First-principles data

Within DFT (LDA), orthorhombic ordered PdGe0.5Si0.5 (space group Pmn2_1, No. 31) (remark: doubtful: it includes the strain energy of another functional's geometry) is found to have a formation energy of -0.57 eV per atom.
rhombohedral As2FeGaO6 (space group R3m, No. 160) was studied in HSE03 (remark: not the ground state), where its net magnetic moment equals 0.50 μB per atom.
Within DFT-PBE, hexagonal NbWSe4 (space group P-6m2, No. 187) is found to have a density of states within about 0.4 eV of the Fermi level of 0.396 states/eV per atom.
Within PBEsol+D3(BJ), a two-dimensional structure of BiSbSe2Te (2L, parallel, top-layer Se over bottom-layer Te) is found to have a binding energy of the two layers of 0.697 J/m².
Within DFT-PBE, trigonal ordered NaGa0.5Al0.5O2 (space group P-3m1, No. 164) is found to have a formation energy of -1.87 eV per atom.
rhombohedral ordered Na0.5Li0.5NbO3 (space group R3, No. 146) was studied in DFT-PBE (remark: doubtful: the result may have an error that comes from the set-up or the analysis), where its mean electron effective mass equals 1.41 electron masses.
A two-dimensional structure of CdInAlS4 (bilayer, one layer rotated by 180°, S directly above S) was studied in HSE06@PBE, where its calculated band gap equals 1.88 eV.
rocksalt sodium chloride was studied in BLYP, where its mean electronic relative permittivity equals 2.429, its long-wavelength refractive index (mean over directions) equals 1.558 and its birefringence (extraordinary less ordinary index) equals 0.000. Experiment gives it an electronic permittivity of 2.25 (table mostly at 300 K) and a refractive index of 1.544 (halite, cubic, at 589 nm).
Within PET-OMAD-S (machine-learned potential), Ta3Sn (space group Pm-3n) is found to have a formation energy of -0.09 eV per atom.
A two-dimensional structure of SnSiCS (2L, θ = 180°, Sn atop S) was studied in PBE+D3(BJ), where its lattice constant a equals 3.480 Å, its mean distance to the nearest neighbour equals 2.010 Å, its height between the outermost atoms equals 11.76 Å and its spacing of the two layers' centres equals 7.853 Å.
hexagonal Ta2NbC3 (space group P-62m, No. 189) was studied in DFT-PBE, where its density of states within about 0.4 eV of the Fermi level equals 0.739 states/eV per atom.
A two-dimensional structure of germanium carbide (double layer, 180° relative rotation, C facing a hollow of the other layer) was studied in DFT-HSE06, where its ionization potential equals 5.39 eV.
A two-dimensional structure of indium monoselenide (two stacked monolayers, same orientation, selenium over hollow sites) was studied in PBE+D3(BJ), where its lattice constant a equals 4.032 Å, its mean distance to the nearest neighbour equals 2.662 Å, its height between the outermost atoms equals 13.71 Å and its spacing of the two layers' centres equals 8.328 Å.
monoclinic ordered Cd0.25Mg0.75S (space group Cm, No. 8) was studied in TPSS, where its formation energy equals -1.28 eV per atom.
monoclinic CoCuAl2 (space group P2_1, No. 4) was studied in PET-OMat-S (machine-learned potential), where its elastic Debye temperature equals 486.6 K.
Within MACE-MPA-0 (machine-learned potential), trigonal CoNiSSe (space group P3m1, No. 156) (superlattice period 3 + 3) is found to have a volume of 14.2 Å³ per atom.
Within DFT-PBE, AlSbO4 (space group P63mc) is found to have a formation energy of -1.84 eV per atom.
Within Stillinger-Weber (force field), monoclinic ordered Cd0.75Zn0.25S0.5Te0.5 (space group Pm, No. 6) is found to have a volume of 27.9 Å³ per atom.
Ta4MoWCo2 (space group P4/nmm) (2 + 2 superlattice) was studied in MACE-MPA-0 (machine-learned potential), where its bulk modulus equals 246 GPa.
Within MEAM (force field), trigonal FeCo2Ni (space group P3m1, No. 156) is found to have a bulk modulus of 199 GPa.
trigonal BAlAs2 (space group P3m1, No. 156) was studied in DFT-PBEsol, where its formation energy equals 0.02 eV per atom.
Within LDA+U, tetragonal LaGeSn (space group I-4m2, No. 119) is found to have a density of states within about 0.4 eV of the Fermi level of 0.489 states/eV per atom.
A two-dimensional structure of MoSeTe (2L, parallel, top-layer Te over bottom-layer Se) was studied in PBE+D3(BJ) (remark: doubtful), where its electron affinity equals 4.69 eV.
A two-dimensional structure of VAsBr was studied in LDA (VWN), where its calculated band gap equals 0.00 eV.